DFT results

r²SCAN+SOC predicts that positive charge carriers (holes) in Mo1 S2 Se4 W2 (space group P3m1) (remark: The undoped crystal's own electrons and holes change the coefficient by 10 μV/K or more up to 10¹⁸ per cm³ at 600 K and up to 10¹⁹ at 900 K, and the second set's often at heavier doping and lower temperature too. Those values, of which some even have their sign reversed, hang on the gap, and on giving electrons and holes the same relaxation time. r2SCAN usually makes a gap too narrow. HSE06 gives these bands a gap of 0.84 eV) has a Seebeck coefficient at 300 K (doping 1e+18 per cm³) of 445 μV/K, a Seebeck coefficient at 300 K (doping 1e+19 per cm³) of 249 μV/K, a Seebeck coefficient at 300 K (doping 1e+20 per cm³) of 96 μV/K and a Seebeck coefficient at 300 K (doping 1e+21 per cm³) of 36 μV/K. r2SCAN gives In2 S8 Zn5 (space group I4̄m2) a mean on site force constant (Zn) of 106 N/m, a mean on site force constant (In) of 169 N/m and a mean on site force constant (S) of 144 N/m.